DFT results

Formula; System; Method; Remark; O 1s XPS binding energy shift (initial-state approximation) referenced to the mean of all O sites in the defect-free film [eV]; Initial-state contribution to the O 1s binding energy shift, referenced to the same atom with no defect present [eV]
amorphous InGaZnO4 (cooled at 270 K/ps); "O atom (bonded to 1 In, 1 Ga and 2 Zn; to 1 In, 1 Ga and 1 Zn without the defect; 3.95 Å from the defect) at an O vacancy holding one H (charge +1; as H on metal; the missing O was bonded to 1 In, 1 Ga and 2 Zn; nearest metals Ga at 1.9 Å, Zn at 2.0 Å, In at 2.1 Å, Zn at 2.6 Å and Ga at 3.5 Å)"; r²SCAN; "not checked against measurements; a learned potential made the glass; without the cell's charged background, about 0.2 eV higher per unit of positive charge; with the core hole its sign may differ"; -0.03; 0.48